{"formula": "AuBrF6", "sg": "No. 4", "xc": "r2SCAN+rVV10", "mean Bader basin volume (Au) [Å³]": 16.9, "mean Bader basin volume (Br) [Å³]": 17.0, "mean Bader basin volume (F) [Å³]": 14.3}
{"formula": "Co2PdRb2S4", "sg": "No. 12", "xc": "DFT (r2SCAN)", "mean Bader basin volume (Rb) [Å³]": 27.6, "mean Bader basin volume (Co) [Å³]": 13.6, "mean Bader basin volume (Pd) [Å³]": 19.9, "mean Bader basin volume (S) [Å³]": 26.8}
{"formula": "Na6BeS4", "sg": "P63mc", "xc": "DFT (r2SCAN)", "mean Bader basin volume (Na) [Å³]": 9.8, "mean Bader basin volume (Be) [Å³]": 2.2, "mean Bader basin volume (S) [Å³]": 39.6}
{"formula": "Pd5Ag2Bi2", "sg": "C2/m", "xc": "DFT (r2SCAN)", "mean Bader basin volume (Pd) [Å³]": 17.3, "mean Bader basin volume (Ag) [Å³]": 17.3, "mean Bader basin volume (Bi) [Å³]": 21.5}
{"formula": "CrPt2Zn", "sg": "I4/mmm", "xc": "DFT (r2SCAN)", "mean Bader basin volume (Cr) [Å³]": 9.8, "mean Bader basin volume (Pt) [Å³]": 18.5, "mean Bader basin volume (Zn) [Å³]": 10.5}
{"formula": "ClF2Y", "sg": "No. 63", "xc": "DFT (r2SCAN)", "mean Bader basin volume (Y) [Å³]": 12.2, "mean Bader basin volume (Cl) [Å³]": 26.2, "mean Bader basin volume (F) [Å³]": 12.2}
{"formula": "MgMoN4Zn2", "sg": "No. 121", "xc": "DFT (r2SCAN)", "mean Bader basin volume (Mg) [Å³]": 5.3, "mean Bader basin volume (Zn) [Å³]": 10.9, "mean Bader basin volume (Mo) [Å³]": 11.3, "mean Bader basin volume (N) [Å³]": 15.0}
{"formula": "ordered Hf1.5Zr1.5Co2", "sg": "No. 38", "xc": "DFT (r2SCAN)", "mean Bader basin volume (Hf) [Å³]": 17.7, "mean Bader basin volume (Zr) [Å³]": 15.0, "mean Bader basin volume (Co) [Å³]": 18.9}
{"formula": "N2OZr2", "sg": "No. 12", "xc": "DFT (r2SCAN)", "mean Bader basin volume (Zr) [Å³]": 11.0, "mean Bader basin volume (O) [Å³]": 16.3, "mean Bader basin volume (N) [Å³]": 15.9}
{"formula": "Ir3La2Si", "sg": "No. 166", "xc": "DFT (r2SCAN)", "mean Bader basin volume (La) [Å³]": 18.6, "mean Bader basin volume (Ir) [Å³]": 20.6, "mean Bader basin volume (Si) [Å³]": 13.4}
{"formula": "AlFeHf", "sg": "No. 38", "xc": "DFT (r2SCAN)", "mean Bader basin volume (Hf) [Å³]": 15.5, "mean Bader basin volume (Fe) [Å³]": 17.6, "mean Bader basin volume (Al) [Å³]": 13.8}
{"formula": "IrMg3Si3", "sg": "No. 12", "xc": "DFT (r2SCAN)", "mean Bader basin volume (Mg) [Å³]": 6.3, "mean Bader basin volume (Ir) [Å³]": 29.4, "mean Bader basin volume (Si) [Å³]": 24.4}
{"formula": "NbO4Sb", "sg": "No. 2", "xc": "DFT (r2SCAN)", "mean Bader basin volume (Nb) [Å³]": 9.5, "mean Bader basin volume (Sb) [Å³]": 18.1, "mean Bader basin volume (O) [Å³]": 14.0}
{"formula": "Cu10Fe2S13Sb4", "sg": "No. 121", "xc": "DFT (r2SCAN)", "mean Bader basin volume (Cu) [Å³]": 13.8, "mean Bader basin volume (Fe) [Å³]": 14.1, "mean Bader basin volume (Sb) [Å³]": 23.6, "mean Bader basin volume (S) [Å³]": 22.5}
{"formula": "BeCl4CsLi", "sg": "No. 11", "xc": "r2SCAN+rVV10", "mean Bader basin volume (Cs) [Å³]": 36.1, "mean Bader basin volume (Li) [Å³]": 3.8, "mean Bader basin volume (Be) [Å³]": 1.8, "mean Bader basin volume (Cl) [Å³]": 31.9}
{"formula": "Ba2SrIn", "sg": "P4mm", "xc": "DFT (r2SCAN)", "mean Bader basin volume (Ba) [Å³]": 53.2, "mean Bader basin volume (Sr) [Å³]": 36.1, "mean Bader basin volume (In) [Å³]": 57.3}
{"formula": "ordered PbI0.75Br1.25", "sg": "No. 156", "xc": "r2SCAN+rVV10", "mean Bader basin volume (Pb) [Å³]": 26.0, "mean Bader basin volume (I) [Å³]": 48.6, "mean Bader basin volume (Br) [Å³]": 39.7}
{"formula": "tricopper antimonide", "sg": "No. 194", "xc": "DFT (r2SCAN)", "mean Bader basin volume (Cu) [Å³]": 12.3, "mean Bader basin volume (Sb) [Å³]": 21.3}
{"formula": "FH6NO2", "sg": "No. 62", "xc": "r2SCAN+rVV10", "mean Bader basin volume (N) [Å³]": 15.3, "mean Bader basin volume (H) [Å³]": 2.1, "mean Bader basin volume (O) [Å³]": 16.0, "mean Bader basin volume (F) [Å³]": 15.8}
{"formula": "C9H4N3OSTl", "sg": "P21/c", "xc": "r2SCAN+rVV10", "mean Bader basin volume (Tl) [Å³]": 30.0, "mean Bader basin volume (C) [Å³]": 10.0, "mean Bader basin volume (O) [Å³]": 13.9, "mean Bader basin volume (N) [Å³]": 15.8, "mean Bader basin volume (H) [Å³]": 6.9, "mean Bader basin volume (S) [Å³]": 27.5}
{"formula": "Cl6Cs3Pd", "sg": "No. 14", "xc": "r2SCAN+rVV10", "mean Bader basin volume (Cs) [Å³]": 38.4, "mean Bader basin volume (Pd) [Å³]": 14.0, "mean Bader basin volume (Cl) [Å³]": 33.1}
{"formula": "Ag2HgSnTe4", "sg": "No. 121", "xc": "r2SCAN+rVV10", "mean Bader basin volume (Ag) [Å³]": 25.3, "mean Bader basin volume (Hg) [Å³]": 30.0, "mean Bader basin volume (Sn) [Å³]": 26.8, "mean Bader basin volume (Te) [Å³]": 39.8}
{"formula": "Y2Pd3", "sg": "Immm", "xc": "DFT (r2SCAN)", "mean Bader basin volume (Y) [Å³]": 15.3, "mean Bader basin volume (Pd) [Å³]": 24.1}
{"formula": "C9H11N3O4", "sg": "P21", "xc": "r2SCAN+rVV10", "mean Bader basin volume (C) [Å³]": 8.5, "mean Bader basin volume (H) [Å³]": 4.1, "mean Bader basin volume (O) [Å³]": 17.2, "mean Bader basin volume (N) [Å³]": 14.5}